Computed values

Compound & Symmetry & System & Theory & Remark & Energy of formation [eV per atom] & expt. \\
\hline
HfSSe & P3m1 & - & LDA & doubtful: it includes the strain energy of another functional's geometry & -1.51 & - \\
monoclinic CaCdCl$_4$ & C2/m & two-dimensional crystal, 1 monolayer & PBEsol+D3(BJ) & doubtful: it includes the strain energy of another functional's geometry & -1.78 & - \\
rhombohedral Ge$_4$TeSe$_3$ & R3m & - & PBE & - & -0.18 & - \\
orthorhombic K$_3$LiGe$_4$ & Pnma & - & MACE-MPA-0 (machine-learned potential) & - & -0.27 & - \\
cubic Al$_3$In & Pm$\bar{3}$m & - & PBE & - & 0.16 & - \\
Co2Cu & C2/m & - & LDA & - & 0.13 & - \\
monoclinic Bi$_3$SbS$_2$Te$_4$ & Cm & - & BLYP & doubtful: it includes the strain energy of another functional's geometry & -0.06 & - \\
monoclinic ZrVS$_4$ & Pc & - & PBEsol & - & -1.07 & - \\
tetragonal CrMoO$_6$ & P4cc & - & PBEsol & - & -1.76 & - \\
hexagonal molybdenum phosphide & P$\bar{6}$m2 & - & PBEsol & - & -0.76 & - \\
ZrMoSe2Te2 & Pm & - & LDA & doubtful: it includes the strain energy of another functional's geometry & -0.67 & - \\
orthorhombic WMoO$_6$ & Imma & - & LDA & - & -2.38 & - \\
hexagonal TaV$_5$N$_6$ & P$\bar{6}$2m & - & PBEsol & - & -1.28 & - \\
ZrO2 & Pca21 & - & PBE & - & -3.40 & ZrO2 (baddeleyite, P21/c): formation enthalpy -1097.5 kJ/mol (298 K) \\
cubic titanium hydride & - & - & BLYP & doubtful: it includes the strain energy of another functional's geometry & -0.42 & formation enthalpy -144 kJ/mol, or -0.497 eV/atom (cubic, 298 K) \\
PbSi3C2Ge2 & Cmm2 & - & SCAN & doubtful: it includes the strain energy of another functional's geometry & 0.46 & - \\
orthorhombic NbHf$_3$O$_8$ & C222 & - & PBEsol & - & -3.33 & - \\
monoclinic HfZr$_5$N$_6$ & C2/m & - & PET-OMAD-S (machine-learned potential) & - & -1.97 & - \\
GeBiSbTe4 & R3m & sheet, 1 layer & rVV10 & - & -0.08 & - \\
Cu2MnNiAs2 & P21/m & - & PBE & - & -0.04 & - \\
monoclinic TiMoSi$_2$ & P2$_1$/m & - & PET-OMat-S (machine-learned potential) & doubtful: it relaxed to a cell whose proportions differ from the given one's by over 8% & -0.53 & - \\
tetragonal NbSiAs & P4/nmm & - & r²SCAN & doubtful: it includes the strain energy of another functional's geometry & -0.65 & - \\
orthorhombic Mn$_3$Cu$_3$Sn$_2$ & Amm2 & - & PBE & - & 0.12 & - \\
orthorhombic HfSnO$_4$ & Cmmm & - & PBEsol & doubtful: it includes the strain energy of another functional's geometry & -2.63 & - \\